Calculated properties

Formula; Symmetry; System; Theory; Remark; Result; experiment
cubic SrHfO3; Pm-3m; -; an optimally tuned hybrid (PBE-based); -; "optimally tuned short-range exact-exchange fraction 27.5 %; spread of the WF selected for tuning 1.28 Å²"; -
zirconium tungsten boride Zr₂WB₆; P6/mmm; H in an interstitial position (Hᵢ); r²SCAN; -; "single-atom hydrogen binding energy in the host -1.98 eV; relaxation volume of one H interstitial 2.8 Å^3; net cell magnetic moment change ΔM for one added H atom -0.22 Bohr magnetons"; -
crystal of AlAs grown at anion share 0.3 and a temperature of 900 °C, with cadmium doping of 10^19 per cm³; -; -; VASP (PBEsol with hybrid band edges); in holes, at the solubility limit; log10 of the maximum achievable doping in cm⁻³ 17.28; -
zircon-type VScO₄; I4₁/amd; -; r²SCAN; -; "self-trapping energy EST for electrons 0.17 eV; electron polaron level below the CBM 1.05 eV"; -
diamond (C) with 10^20.15 cm⁻³ of boron incorporated during growth at 1700 °C; -; -; our DFT code (r2SCAN); in holes, at the solubility limit; log10 of the maximum achievable doping in cm⁻³ 20.28; -
lithium europium fluoride LiEuF₃; Pm-3m; -; r²SCAN; -; "mass density 6.43 g cm⁻³; energy relative to the most stable decomposition products 36 meV per atom; cohesive energy (E_coh) 4.97 eV atom⁻¹"; -
Si(001) surface with an additional 1 Si and 4 H (configuration 872783); -; -; r²SCAN; -; E − E_start -1.40 eV; -
zirconium vanadium arsenide Zr₂VAs₂; P4/nmm; -; r2SCAN+rVV10; -; ΔEf -1.1 eV atom⁻¹; -
Rb₂Ca₂Mg₃C₆O₁₈; R-3; -; HSE06+D3; -; "computed minimum vertical gap between the valence and conduction bands 6.31 eV; mass density 3.22 g cm⁻³; energy relative to the most stable decomposition products 36 meV per atom"; -
Hf3SnB; Pm-3m; -; r2SCAN+rVV10; -; "mass density 11.68 g cm⁻³; energy relative to the most stable decomposition products 132 meV per atom; cohesive energy (E_coh) 6.43 eV atom⁻¹; density of states at the Fermi level 0.45 per eV per atom"; -
Rh₂O₃(II); -; -; r²SCAN; -; net magnetization 0.0 μB/atom; -
erbium lutetium chloride ErLuCl₆; R-3; -; HSE; 4f levels left out; computed E_gap 6.1 eV; -
vacancy-ordered double perovskite PdCs₂Br₆; -; (111) facet, against: TiO2; band alignment (HSE06, as a correction to r2SCAN+rVV10); -; "HSE06 conduction band offset at the most stable surface relative to rutile TiO₂ -0.35 eV; hole barrier Φh from rutile TiO₂ at the HSE06 level -1.56 eV; HSE06 minimum band offset relative to rutile TiO₂ -1.56 eV"; -
RbSc(HPO3)2; P-3m1; -; r²SCAN; -; ΔEf -2.3 eV atom⁻¹; -
barium rhodium aluminum phosphide BaRh₃AlP₂; P4/nmm; -; r²SCAN; -; net magnetization 0.0 μB/atom; -
Rb4MgHgF8; Cmmm; -; HSE; -; computed minimum vertical gap between the valence and conduction bands 5.51 eV; -
Sr-Ir-Be compound SrIrBe₂; R-3m; -; r²SCAN; -; atomic volume 18 Å³ per atom; -
crystal of GaAs grown at anion share 0.45 and a temperature of 1000 °C, with zinc doping of 10^19.12 per cm³; -; -; our DFT code (r2SCAN); in holes, at the solubility limit; log10 of the maximum achievable doping in cm⁻³ 20.73; -
zinc-doped GaSb with a dopant concentration of 10^19.38 cm⁻³, annealed at 400 °C after growth at 400 °C, an anion share of 1 and a hydrogen partial pressure of 10^−1 bar; -; -; VASP (PBEsol with hybrid band edges); -; "log₁₀ of the hole density in cm⁻³ 19.38; thermal ionisation energy of the acceptor 0.0107 eV; log₁₀ of the concentration of compensating charges in cm⁻³ 14.45; dopant supersaturation -0.327 eV"; -
Al-doped 4H-SiC (N_Al = 10^20.2 cm⁻³, T_growth = 1800 °C, anion share = 0.8); -; -; VASP (PBEsol); -; "log₁₀ of the hole density in cm⁻³ 19.77; dopant supersaturation -0.111 eV"; -
Cu: the Cu(111) surface with 2 C and 2 O added, and 1 Cu removed, structure d2c267; -; -; our DFT code (PBEsol); -; E − E_start -0.29 eV; -
ordered Ga₀.₅Al₀.₅F₃; R-3; -; r²SCAN; -; computed E_gap 7.4 eV; -
ScPS; Pnma; -; r²SCAN; -; atomic volume 17 Å³ per atom; -
Mg₂Ca₃Sb₂Te₂; C2/c; -; r²SCAN; -; "mass density 3.95 g cm⁻³; energy relative to the most stable decomposition products 135 meV per atom; cohesive energy (E_coh) 3.36 eV atom⁻¹"; -
calcium iridium silicide Ca₂Ir₂Si; C2/c; -; r²SCAN; -; net magnetization 0.0 μB/atom; -
Y-Sc-Ru compound Y₂ScRu₂; I4/mmm; -; r²SCAN; -; net magnetization 0.0 μB/atom; -
Pt₃Au/Ir(111) slab strained by +2% and held at 120 °C; -; -; RPBE; -; minimum energy change for swapping with a second-layer atom 0.85 eV; -
Ca11Te9Cl4; R-3m; -; the study of doping limits (r2SCAN+rVV10, against HSE06's band edges); -; E_CBM − E_pin for n-type doping -0.86 eV; -
copper sulfide CuS; P6₃mc; (21-30) facet; r²SCAN; -; electron work function 5.7 eV; -
ZnAl2Se4; Fd-3m; (111) surface; r2SCAN+rVV10; -; "ionisation potential from a semi-local functional 6.85 eV; semi-local DFT electron affinity (EA) 4.77 eV"; -
cesium indium zirconium oxide CsInZr₂O₆; Immm; (010) facet, alternative termination; r2SCAN+rVV10; may be polar; surface energy γ 1.2 J/m^2; -
NaBO₂; R-3c; -; r²SCAN; -; "mass density 2.54 g cm⁻³; energy relative to the most stable decomposition products -27 meV per atom; cohesive energy (E_coh) 5.67 eV atom⁻¹"; density = 2.464 g/cm³ (hexagonal)